According to DFT (r2SCAN), the 119Sn Mössbauer resonance in Pd$_{2}$SnGe in P2$_{1}$/c has an isomer shift at Sn nuclei (CaSnO$_{3}$ or SnO$_{2}$ standard) of 1.99 mm/s, a quadrupole splitting (QS) at the Sn site of -0.68 mm/s, a V$_{zz}$ at the Sn nucleus of 7.50 ×10²¹ V/m² and a Sn quadrupolar asymmetry parameter η$_{Q}$ of 0.78.

At the r2SCAN+rVV10 level, K3HfS3 in C2/m shows a first-neighbor distance r(Hf–S) of 2.38 angstrom and a first-neighbor distance r(K–S) of 2.99 angstrom.